Computed values

Task: estimate the r2SCAN result for the Aurivillius-phase SBT(311) surface (space group #36).
Answer: surface energy σ 1.0 J/m^2

Q: What does r2SCAN give for the Cu<sub>4</sub>Zr<sub>5</sub>(101) surface (space group #139)?
A: The surface energy σ is 1.9 J/m^2.

Task: estimate the r2SCAN result for the Bi<sub>3</sub>LuO<sub>6</sub>(102) surface (space group #7).
Answer: surface energy σ 0.6 J/m^2

Q: What does r2SCAN give for the Fe<sub>5</sub>Ti<sub>4</sub>Sb<sub>4</sub>(221) surface (space group #215)?
A: The surface energy σ is 1.6 J/m^2.

Q: What does r2SCAN give for the Bi<sub>6</sub>PbO<sub>12</sub>(120) surface (space group #2)?
A: The surface energy σ is 0.5 J/m^2.

Q: What does r2SCAN give for the Mn<sub>3</sub>VTa<sub>2</sub>(0001) surface (space group #164) (spin-restricted)?
A: The surface energy σ is 3.5 J/m^2.

Task: estimate the r2SCAN result for the (100) surface of IrPtP4 (space group Pbca) (remark: may be polar).
Answer: surface energy σ 1.5 J/m^2

Q: What does r2SCAN give for the Nb<sub>2</sub>YN<sub>4</sub>(130) surface (space group #63)?
A: The surface energy σ is 1.3 J/m^2.

Q: What does r2SCAN give for the FeCa<sub>8</sub>Ge(001) surface (space group #129)?
A: The surface energy σ is 0.5 J/m^2.

Task: estimate the r2SCAN+rVV10 result for the Cd<sub>5</sub>Se<sub>4</sub>S(11-21) surface (space group #156).
Answer: surface energy σ 0.5 J/m^2

Q: What does r2SCAN give for the Ir<sub>2</sub>Sb<sub>5</sub>As(100) surface (space group #12)?
A: The surface energy σ is 1.1 J/m^2.

Task: estimate the r2SCAN result for the Sn<sub>4</sub>AlGaRb<sub>2</sub>(100) surface (space group #4).
Answer: surface energy σ 0.3 J/m^2

Task: estimate the r2SCAN+rVV10 result for the (10-10) surface of Ba3MgTe2S3 (space group P63/m).
Answer: surface energy σ 0.4 J/m^2

Q: What does r2SCAN give for the (111) surface of bixbyite In2O3 (space group Ia-3)?
A: The surface energy σ is 1.0 J/m^2.

Task: estimate the r2SCAN result for the Sn<sub>4</sub>Ru<sub>3</sub>Sb<sub>3</sub>(110) surface (space group #229).
Answer: surface energy σ 1.1 J/m^2

Q: What does r2SCAN give for the NaGeN(0001) surface (space group #186) (remark: may be polar)?
A: The surface energy σ is 0.9 J/m^2.

Q: What does PBEsol give for the (100) surface of Nb6AlSb (space group Pm-3)?
A: The surface energy σ is 2.2 J/m^2.

Q: What does r2SCAN give for the (11-21) surface of Rh2Si (space group P-62m)?
A: The surface energy σ is 1.8 J/m^2.

Task: estimate the r2SCAN result for the Tl<sub>6</sub>MgCs<sub>6</sub>Ge<sub>6</sub>(01-12) surface (space group #148).
Answer: surface energy σ 0.2 J/m^2

Q: What does PBEsol give for the PdBaS(110) surface (space group #198)?
A: The surface energy σ is 0.5 J/m^2.

Q: What does r2SCAN give for the (10-11) surface of Na3Au5S4 (space group R-3m)?
A: The surface energy σ is 0.3 J/m^2.

Q: What does r2SCAN+rVV10 give for the (010) surface of (SF3)(BF4) (space group Pnma) (remark: perhaps lowered by a distortion)?
A: The surface energy σ is 0.1 J/m^2.

Task: estimate the r2SCAN result for the BeZr<sub>4</sub>B<sub>7</sub>(20-21) surface (space group #187).
Answer: surface energy σ 2.9 J/m^2

Q: What does r2SCAN give for the In<sub>6</sub>Ag<sub>10</sub>P<sub>7</sub>(100) surface (space group #115)?
A: The surface energy σ is 0.8 J/m^2.